First-principles data

ωB97M-V/SMD//B3LYP-D4 run on H3PO4-induced splitting of Sn(OH)3-OSn(OH)3 (SnO2 model cluster) at its Sn–O bond under aqueous conditions, 3 further explicit waters, etchant at 1 mol/L, a path on which the metal first binds the new group (remark: this method missed its lab check; the vibrations don't confirm a saddle; includes the metal's uptake of water; the metal may hold too few waters; forms with a further bridge, which can be much lower, were left out) finished: ΔG‡(TS1) vs. separated reactants (Sn–O formation + H transfer, 25 °C) = -67.4 kJ/mol
DLPNO-CCSD(T)/CBS//B3LYP-D4 plus ωB97M-V/SMD solvation run on OH⁻-mediated Si–N bond breaking in the Si(NH2)3-NH2 cluster model of silicon nitride in water, 1 further explicit water, etchant at 1 mol/L, associative path (remark: this method missed its lab check; with so few waters the separated reactants lie too high, so the etchant seems too reactive) finished: ΔG of TS1 for Si-O bond formation at 25 °C with respect to the separate reactants = 63.1 kJ/mol, free-energy difference at 25 °C (first intermediate, an adduct, minus separated reactants) = 29.6 kJ/mol, free energy of intermediate 2 (an adduct) with respect to the isolated reactants at 25 °C = 21.0 kJ/mol, ΔG(separated reactants → adduct IM3) at 25 °C = 19.1 kJ/mol, free energy of the third transition state (Si-N bond breaking) with respect to the isolated reactants at 25 °C = 32.2 kJ/mol, ΔG_PC relative to isolated reactants (T = 25 °C) = -36.7 kJ/mol
r2SCAN-D4/SMD//B3LYP-D4 run on cleavage of the Ge–O bond by aqueous F⁻ in the Ge(SiH3)3-OH cluster model of SiGe, 3 further explicit waters, etchant at 1 mol/L, associative path (remark: this method missed its lab check; no saddle was found, so a constrained structure stands in for it) finished: ΔG of TS1 for Ge-F bond formation at 25 °C with respect to the separate reactants = 61.8 kJ/mol
r2SCAN-D4/SMD//B3LYP-D4 run on Si–N bond cleavage in Si(CH3)2(NH2)-NHSiH3 (a cluster model of SiCN) by H3PO4 together with H3O⁺ in aqueous solution, 3 further explicit waters, etchant at 1 mol/L, its parts already together, associative path (remark: this method missed its lab check; the vibrations don't confirm a saddle) finished: ΔG of TS1 for Si-O bond formation at 25 °C with respect to the separate reactants = -13.1 kJ/mol